monoclinic HfO2 (space group P21/c), interstitial Rh, charge +2, spin 1/2, about Ci symmetry, nucleus: O with 4 Hf at 2.18 to 2.28 Å, 2.61 Å from the atom with the most spin, mean of 2 alike
functional: PBEsol on HSE06 geometries
remark: the sign means little, as η is near 1
¹⁷O quadrupole coupling constant: -2.05 MHz